Simulation summary

Q: What does r2SCAN meta-GGA give for interstitial Sn in amorphous W$_{50}$Si$_{20}$N$_{30}$ (initially placed in the largest voids and relaxed, averaged over sites) (remark: not checked against measurements; a learned potential made the glass)?
A: The solution energy (against bulk Sn) is 1.82 eV.

Q: What does optB86b-vdW on r2SCAN geometries give for Au at the Si position (AuSi) in cubic Mo$_{3}$Si (Pm-3n) (rich limits from the elemental reference phases or the onset of spontaneous vacancy formation, neglecting secondary compound phases) (remark: not checked against measurements)?
A: The solution energy (Mo-rich, Au from bulk Au) is 0.58 eV and the solution energy (Si-rich, Au from bulk Au) is 1.81 eV.

Task: estimate the RPBE on rescaled r2SCAN geometries result for the bound Cl–vacancy pair, with the vacancy on the Nb site, in tetragonal Al$_{3}$Nb (I4/mmm) (chlorine absorbed from gaseous Cl$_{2}$ at a site bordered by 8 Al, counting the cost of creating the vacancy by moving one Nb to its elemental phase) (remark: not checked against measurements).
Answer: solution energy (without zero-point energy) 3.09 eV and solution energy (with zero-point energy from r2SCAN) 3.11 eV

Task: estimate the RPBE on rescaled r2SCAN geometries result for Cl trapped at a vacancy of O in IrO2 (P42/mnm) (Cl next to 3 Ir and 5 O, including the vacancy's formation, Cl taken from HCl with release of H2, removed O referred to the pure element) (remark: not checked against measurements).
Answer: solution energy (without zero-point energy) 3.92 eV and solution energy (with zero-point energy from r2SCAN) 3.94 eV

Q: What does RPBE on rescaled r2SCAN geometries give for the bound Br–vacancy pair, with the vacancy on the N site, in trigonal Ta$_{2}$N (P-31m) (symmetry-distinct N site of lowest energy, 6 Br–Ta and 3 Br–N contacts, vacancy creation included, Br via conversion of HBr to H$_{2}$, elemental N reservoir) (remark: not checked against measurements)?
A: The solution energy (without zero-point energy) is 8.72 eV and the solution energy (with zero-point energy from r2SCAN) is 8.75 eV.

Q: What does PBEsol on r2SCAN geometries give for Cd at the Si position (CdSi) in hexagonal TaSi$_{2}$ (P6$_{2}$22) (rich limits from the elemental reference phases or the onset of spontaneous vacancy formation, neglecting secondary compound phases) (remark: not checked against measurements)?
A: The solution energy (Ta-rich, Cd from bulk Cd) is 1.30 eV and the solution energy (Si-rich, Cd from bulk Cd) is 2.18 eV.

Q: What does HSE06 on r2SCAN geometries give for interstitial Ir in amorphous Ta$_{3}$N$_{5}$ (charge state +1, E$_{F}$ at midgap, averaged over the lowest-energy site of each cell) (remark: not checked against measurements; a learned potential made the glass)?
A: The solution energy (against a free Ir atom) is -6.40 eV.

Q: What does RPBE on r2SCAN geometries give for interstitial V in amorphous Ru$_{70}$Ta$_{30}$ (initially placed in the largest voids and relaxed, averaged over sites) (remark: not checked against measurements; a learned potential made the glass)?
A: The solution energy (against bulk V) is -0.41 eV.

Task: estimate the optB86b-vdW on r2SCAN geometries result for the Mg interstitial (Mg$_\text{i}$) in tetragonal Mo$_{2}$N (I4$_{1}$/amd) (remark: not checked against measurements; the host's order may not be its lowest; the perfect host can distort, which makes this less sure).
Answer: solution energy (against bulk Mg) 5.62 eV

Q: What does PBEsol on r2SCAN geometries give for Hf on Si's site in RuSi (Pm-3m) (remark: not checked against measurements)?
A: The solution energy (against bulk Hf and bulk Si) is 0.13 eV.

Task: estimate the optB86b-vdW on r2SCAN geometries result for Pd on N's site in TaN (P-6m2) (remark: not checked against measurements).
Answer: solution energy (against bulk Pd and N2) 9.97 eV

Q: What does r2SCAN meta-GGA give for interstitial Ta in amorphous TaN (initially placed in the largest voids and relaxed, averaged over sites) (remark: not checked against measurements; a learned potential made the glass; an estimate, as the glass settled further at some sites)?
A: The solution energy (against bulk Ta) is 0.42 eV.

Q: What does r2SCAN meta-GGA give for In at the C position (InC) in trigonal Ta$_{2}$C (P-3m1) (remark: not checked against measurements)?
A: The solution energy (against bulk In and diamond) is 9.97 eV.

Q: What does PBEsol on r2SCAN geometries give for K at the Al position (KAl) in tetragonal Al$_{3}$Ti (I4/mmm) (energetically preferred site among the inequivalent ones) (remark: not checked against measurements)?
A: The solution energy (against bulk K and bulk Al) is 4.66 eV.

Task: estimate the r2SCAN meta-GGA result for Os at the Ta position (OsTa) in cubic TaC (Fm-3m) (rich limits from the elemental reference phases or the onset of spontaneous vacancy formation, neglecting secondary compound phases) (remark: not checked against measurements).
Answer: solution energy (Ta-rich, Os from bulk Os) 3.08 eV and solution energy (C-rich, Os from bulk Os) 2.45 eV

Q: What does PBEsol on rescaled r2SCAN geometries give for the bound F–vacancy pair, with the vacancy on the Ru site, in cubic TiRu (Pm-3m) (F with 1 Ru and 4 Ti neighbors, including Ru vacancy formation, chemical potentials from gaseous F$_{2}$ for F and the pure element for Ru) (remark: not checked against measurements)?
A: The solution energy (without zero-point energy) is 0.08 eV and the solution energy (with zero-point energy from r2SCAN) is 0.10 eV.

Q: What does PBEsol on rescaled r2SCAN geometries give for the bound Cl–vacancy pair, with the vacancy on the C site, in hexagonal AlTi$_{2}$C (P6$_{3}$/mmc) (chlorine absorbed from gaseous Cl$_{2}$ at a site bordered by 6 Ti, counting the cost of creating the vacancy by moving one C to its elemental phase) (remark: not checked against measurements)?
A: The solution energy (without zero-point energy) is 1.20 eV and the solution energy (with zero-point energy from r2SCAN) is 1.25 eV.

Task: estimate the PBEsol on r2SCAN geometries result for Ni on Hf's site in HfC (Fm-3m) (remark: not checked against measurements).
Answer: solution energy (against bulk Ni and bulk Hf) 6.00 eV

Task: estimate the RPBE on r2SCAN geometries result for the Pd interstitial (Pd$_\text{i}$) in orthorhombic MoN (Pnma) (remark: not checked against measurements; the perfect host can distort, which makes this less sure; it pushes an atom of N off its site).
Answer: solution energy (against bulk Pd) 7.29 eV

Q: What does HSE06 on r2SCAN geometries give for interstitial W in amorphous GeSe (charge state +6, E$_{F}$ at midgap, averaged over the lowest-energy site of each cell) (remark: not checked against measurements; a learned potential made the glass)?
A: The solution energy (against a free W atom) is -3.35 eV.

Task: estimate the r2SCAN meta-GGA result for an extra Fe atom in organosilicate glass (SiCOH) with CH2 as a quarter of its bridges (charge -1, Fermi level at mid-gap, mean over cells' lowest sites) (remark: not checked against measurements; the glass is a bond-switching model).
Answer: solution energy (against bulk Fe) 4.51 eV and solution energy (against a free Fe atom) -0.12 eV

Task: estimate the r2SCAN meta-GGA result for Sb at the Ti position (SbTi) in cubic TiC (Fm-3m) (remark: not checked against measurements).
Answer: solution energy (against bulk Sb and bulk Ti) 7.05 eV

Q: What does r2SCAN+rVV10 on rescaled r2SCAN geometries give for the bound vacancy–sulfur pair in tetragonal Ta (P4$_{2}$/mnm) (ground-state Ta vacancy site, 8 Ta around S, vacancy formation counted, S delivered from H$_{2}$S with H$_{2}$ by-product) (remark: not checked against measurements)?
A: The solution energy (without zero-point energy) is -0.58 eV and the solution energy (with zero-point energy from r2SCAN) is -0.67 eV.

Task: estimate the RPBE on rescaled r2SCAN geometries result for Cl trapped at a vacancy of Ti in TiAl (P4/mmm) (Cl next to 4 Ti and 4 Al, one Al atom moved from its own site to a site of Ti, including the vacancy's formation, Cl taken from HCl with release of H2, removed Ti referred to the pure element) (remark: not checked against measurements; run without spin, though r2SCAN would give the crystal moments).
Answer: solution energy (without zero-point energy) 2.59 eV and solution energy (with zero-point energy from r2SCAN) 2.58 eV

Task: estimate the r2SCAN+rVV10 on r2SCAN geometries result for an interstitial La atom in amorphous hydrogenated silicon carbonitride, a-SiCN:H, containing 39 at.% H (charge state +1, E$_{F}$ at midgap, averaged over the lowest-energy site of each cell) (remark: not checked against measurements; the glass is a bond-switching model).
Answer: solution energy (against bulk La) -1.27 eV

Q: What does PBEsol on r2SCAN geometries give for Ta at the Ti position (TaTi) in hexagonal TiB$_{2}$ (P6/mmm) (remark: not checked against measurements; may not be converged with the cell's size)?
A: The solution energy (against bulk Ta and bulk Ti) is 0.75 eV.

Q: What does optB86b-vdW on r2SCAN geometries give for Sb at the Al position (SbAl) in cubic ScAl$_{3}$ (Pm-3m) (rich limits from the elemental reference phases or the onset of spontaneous vacancy formation, neglecting secondary compound phases) (remark: not checked against measurements)?
A: The solution energy (Al-rich, Sb from bulk Sb) is 0.86 eV and the solution energy (Sc-rich, Sb from bulk Sb) is 0.22 eV.

Q: What does RPBE on r2SCAN geometries give for Cd at the N position (CdN) in trigonal Nb$_{2}$N (P-31m) (lowest of the nonequivalent sites, elemental-reference or zero-vacancy-energy bounds for the rich limits, equilibrium with other compounds disregarded) (remark: not checked against measurements)?
A: The solution energy (Nb-rich, Cd from bulk Cd) is 6.35 eV and the solution energy (N-rich, Cd from bulk Cd) is 8.79 eV.

Q: What does HSE06 on r2SCAN geometries give for a single Fe atom inserted into an amorphous SiN:H network with 20 at.% H (charge state +1, E$_{F}$ at midgap, averaged over the lowest-energy site of each cell) (remark: not checked against measurements; the glass is a bond-switching model; the glass settled further in some cells)?
A: The solution energy (against a free Fe atom) is -1.72 eV.

Q: What does PBEsol on r2SCAN geometries give for an extra Li atom in amorphous Ta40W35Si25 (relaxed from the largest voids, mean over sites) (remark: not checked against measurements; a learned potential made the glass; the glass settled further at some sites)?
A: The solution energy (against bulk Li) is 0.78 eV.

Task: estimate the r2SCAN on rescaled RPBE geometries result for the bound vacancy–bromine pair in cubic Co (Fm-3m) (FM state, Br 12-fold coordinated to Co, vacancy formation energy included, Br chemical potential from Br$_{2}$(g)) (remark: not checked against measurements; this functional tends to overestimate metals' moments).
Answer: solution energy (without zero-point energy) 3.55 eV and solution energy (with zero-point energy from RPBE) 3.55 eV

Q: What does HSE06 on r2SCAN geometries give for a-SiOₓ, x = 1.75, with a single Rh interstitial (charge state +1, E$_{F}$ at midgap, averaged over the lowest-energy site of each cell) (remark: not checked against measurements; the glass is a bond-switching model)?
A: The solution energy (against a free Rh atom) is -2.10 eV.